{"compound": "KSrNb2O6F", "space_group": "Immm, #71", "system": "Ti atom occupying a Nb lattice site, 1 of 8 replaced", "method": "HISS", "remark": "doubtful", "net spin magnetisation per cell [μB]": 0.500, "highest spin moment of any atom [μB]": 0.201}
{"compound": "RbKS", "space_group": "Pnma, #62", "system": "Ca atom occupying a Rb lattice site, 1 of 8 replaced", "method": "DFT (LDA)", "remark": "doubtful", "net spin magnetisation per cell [μB]": 0.004, "highest spin moment of any atom [μB]": 0.002}
{"compound": "zircon-type LuVO4", "space_group": "I41/amd", "system": "Cd substituting for Lu, 1 in 8", "method": "rev-vdW-DF2", "net spin magnetisation per cell [μB]": 0.923, "highest spin moment of any atom [μB]": 0.054}
{"compound": "Ba2SiS4", "space_group": "Ama2, #40", "system": "neutral Ba vacancy (6-fold site), 28-atom host supercell", "method": "DFT (PBEsol)", "net spin magnetisation per cell [μB]": 2, "highest spin moment of any atom [μB]": 0.182}
{"compound": "MgCdZn2O4", "space_group": "I-4", "system": "As substituting for O, 1 in 16", "method": "DFT (PBEsol)", "remark": "doubtful", "net spin magnetisation per cell [μB]": 0.324, "highest spin moment of any atom [μB]": 0.102}
{"compound": "stannite Cu2CdGeSe4", "space_group": "I-42m, #121", "system": "Mo atom occupying a Ge lattice site, 1 of 5 replaced", "method": "DFT (r2SCAN)", "net spin magnetisation per cell [μB]": 2, "highest spin moment of any atom [μB]": 1.441}
{"compound": "CaMo6Te6", "space_group": "P-6, #174", "system": "neutral Te self-interstitial, 26-atom host supercell", "method": "DFT (r2SCAN)", "remark": "doubtful: the moment doesn't fit the electron count, so bands are partly filled on this k-mesh", "net spin magnetisation per cell [μB]": 1.333, "highest spin moment of any atom [μB]": 0.750}
{"compound": "BiCrF6", "space_group": "R-3, #148", "system": "neutral Bi-on-Cr antisite, 32-atom host supercell", "method": "DFT (r2SCAN)", "net spin magnetisation per cell [μB]": 9, "highest spin moment of any atom [μB]": 2.541}
{"compound": "kesterite-type Cu2ZnGeS4", "system": "Ta atom occupying a Cu lattice site (site 1 of 2), 1 of 10 replaced", "method": "r2SCAN+D3(BJ)", "remark": "doubtful: the moment doesn't fit the electron count, so bands are partly filled on this k-mesh", "net spin magnetisation per cell [μB]": 0.667, "highest spin moment of any atom [μB]": 0.481}
{"compound": "YCd2BiO6", "space_group": "R3", "system": "neutral H interstitial, 30-atom cell", "method": "DFT (r2SCAN)", "net spin magnetisation per cell [μB]": 0.960, "highest spin moment of any atom [μB]": 0.189}
{"compound": "RbScFeCl6", "space_group": "P312", "system": "neutral Rb interstitial, 27-atom cell", "method": "DFT (PBEsol)", "net spin magnetisation per cell [μB]": 11, "highest spin moment of any atom [μB]": 3.209}
{"compound": "Ruddlesden-Popper Sr2TiO4", "space_group": "I4/mmm, #139", "system": "K atom occupying a Sr lattice site, 1 of 10 replaced", "method": "LDA+U", "remark": "doubtful: the moment doesn't fit the electron count, so bands are partly filled on this k-mesh", "net spin magnetisation per cell [μB]": 0.704, "highest spin moment of any atom [μB]": 0.071}
{"compound": "ramsdellite TiO2", "space_group": "Pnma", "system": "Y substituting for Ti, 1 in 8", "method": "DFT (r2SCAN)", "net spin magnetisation per cell [μB]": 1, "highest spin moment of any atom [μB]": 0.732}
{"compound": "YScCu2O4", "space_group": "P-3m1, #164", "system": "Cl atom occupying an O lattice site (site 2 of 2), 1 of 16 replaced", "method": "DFT (PBEsol)", "net spin magnetisation per cell [μB]": 1, "highest spin moment of any atom [μB]": 0.139}
{"compound": "KTaN2", "space_group": "I-42d, #122", "system": "C atom occupying a N lattice site, 1 of 16 replaced", "method": "DFT (PBEsol)", "net spin magnetisation per cell [μB]": 1, "highest spin moment of any atom [μB]": 0.365}
{"compound": "cubic SrTiO3", "space_group": "Pm-3m", "system": "Rh substituting for Sr, 1 in 8", "method": "N12", "remark": "doubtful: the cell's symmetry or starting geometry may have kept it from a lower structure", "net spin magnetisation per cell [μB]": 3, "highest spin moment of any atom [μB]": 2.228}